r²SCAN gives Ra2AcBiO6 (space group P21) an E_f of -2.42 eV per atom.